DFT results

Q: What does r²SCAN give for the neutral point defect Vac_Al in Zn7Al (P-6m2) (48 atoms/cell)?
A: The DOS near E_F (about ±0.4 eV) is 0.206 states/eV per atom.

Task: estimate the r2SCAN+rVV10 result for the (100) MgNiO3 surface (Pnma) (slab thickness = 7.7 Å).
Answer: electron affinity 6.36 eV

Task: estimate the HSE result for In substituting for Al in PtNi3Al4 (I4/mmm) (1 in 16).
Answer: energy of substitution 1.45 eV

Q: What does r2SCAN+D3(BJ) give for Sn3Se2S4 (Cm)?
A: The S–neighbour distance averaged over the 3 closest atoms is 2.584 Å and the Se–neighbour distance averaged over the 3 closest atoms is 2.683 Å.